Computed values

crystal	symmetry	theory	remark	bulk modulus [GPa]
KClF$_{2}$	C2/m	PET-MAD-S 1.6+D3(BJ) (machine-learned potential)	doubtful: it relaxed to a cell whose proportions differ from the given one's by over 8%	20
BaCoRhGe$_{2}$	I$\bar{4}$m2	SevenNet-l3i5 (machine-learned potential)	-	58